DFT results

According to r²SCAN+rVV10, LaPd₃(100) on top of 1T'-MoTe₂(001) has a work of separation of 1.46 J/m², a shortest distance across of 2.57 Å and a contact potential of 0.0368 eV. At the r²SCAN+rVV10 level, zirconium silicate (100) with a tungsten(110) overlayer (remark: this method failed a lab check: a work of adhesion's change between two substrates) shows a work of separation of 1.22 J/m², a work of adhesion (at most twice the metal's surface energy) of 1.22 J/m² and a contact angle of 133 degrees. According to r²SCAN+rVV10, P21/m HfSe3(10-1) on Pm-3m BaSnO3(110) has a work of separation of 0.836 J/m², a shortest distance across of 2.10 Å and an interface dipole of 0.543 eV. At the r²SCAN+rVV10 level, R-3m Bi2Te3(0001) on F-43m SiGe(110) shows a work of separation of 0.716 J/m², a shortest distance across of 2.53 Å and an interface dipole of 0.303 eV. According to r²SCAN+rVV10, dititanium oxide (011̄1) on top of NdGa₂(101̄1) has a work of separation of 2.67 J/m², a shortest distance across of 2.58 Å and a contact potential of -0.292 eV. At the r²SCAN+rVV10 level, AlInN₂(010) [wurtzite (10-10)] on top of monoclinic bismuth vanadate (010) shows a work of separation of 1.44 J/m², a shortest distance across of 2.16 Å and an interface dipole of -1.06 eV. According to r²SCAN+rVV10, gallium fluoride (011̄2) on top of tantalum oxynitride (100) has a work of separation of 1.70 J/m², a shortest distance across of 1.95 Å and an interface dipole of 2.04 eV. According to r²SCAN+rVV10, chromium(100) on top of zinc selenide (100), lattice match 2 (remark: this method failed a lab check: work of separation) has a work of separation of 1.75 J/m². According to r²SCAN+rVV10, tetragonal zirconia(101) on top of strontium fluoride (111) has a work of separation of 0.847 J/m², a shortest distance across of 2.10 Å and an interface dipole of 1.47 eV. At the r²SCAN+rVV10 level, neodymium monoselenide (100) on top of iridium(100) shows a work of separation of 3.11 J/m², a shortest distance across of 2.85 Å and a contact potential of -3.32 eV. According to r²SCAN+rVV10, Pm-3m YMg(110) on Fd-3m YPt2(110) has a work of separation of 3.23 J/m², a shortest distance across of 2.57 Å and a contact potential of -0.669 eV. According to r²SCAN+rVV10, nickel antimonide (101̄1) on top of manganese aluminum (001) has a work of separation of 3.61 J/m², a shortest distance across of 2.40 Å and a contact potential of -0.0105 eV.